Simulation summary

Formula  Symmetry  Method  Result
K3La3ZrSe8  R-3m  r²SCAN+rVV10 shifted to the HSE06 gap  ordinary-ray index of refraction at a wavelength of 589 nm 2.64; index of refraction for c-polarized light (589 nm) 2.34
Cl2 I4 In2 Pa1  #12  r²SCAN+rVV10 shifted to the HSE06 gap  n (λ = 589 nm, E at 22° to c) 2.08; index of refraction along b at a wavelength of 589 nm 2.16; principal refractive index at 589 nm (14° from a) 2.16
C11H20Cl2GeN2  #9  r²SCAN+rVV10 shifted to the HSE06 gap  n (λ = 589 nm, E at 25° to c) 1.67; index of refraction along b at a wavelength of 589 nm 1.76; principal refractive index at 589 nm (41° from a) 1.77
Br8 Ce1 Sn2 Tl1  #10  r²SCAN+U shifted to the HSE06 gap  principal refractive index at 589 nm (43° from a) 2.05; index of refraction along b at a wavelength of 589 nm 2.09; n (λ = 589 nm, E at 44° to c) 2.10
Eu1 K1 O8 Se2  #2  r²SCAN shifted to the HSE06 gap  refractive index for 589 nm light polarised at an angle of 44° to the b-axis 1.74; refractive index for 589 nm light polarised at an angle of 47° to the b-axis 1.76; n (λ = 589 nm, E at 36° to c) 1.80
C15H10BrClO  #2  r²SCAN+rVV10 shifted to the HSE06 gap  refractive index for 589 nm light polarised at an angle of 14° to the b-axis 1.63; principal refractive index at 589 nm (23° from a) 1.95; n (λ = 589 nm, E at 33° to c) 2.50
Ac1 Ni1 O6 Tc1  #149  r²SCAN+U shifted to the HSE06 gap  ordinary-ray index of refraction at a wavelength of 589 nm 3.12; index of refraction for c-polarized light (589 nm) 3.02
TlMnBr3  Pnma  r²SCAN+U+rVV10 shifted to the HSE06 gap  RI at 589 nm (along a) 2.21; index of refraction along b at a wavelength of 589 nm 2.20; index of refraction for c-polarized light (589 nm) 2.20